First-principles data

Zr4MoIn3 (P4/mmm) was studied in DFT (r2SCAN), where its volume equals 21 Å^3/atom.

Within DFT (r2SCAN), La3Zn4In7 (#12) is found to have a volume of 24 Å^3/atom.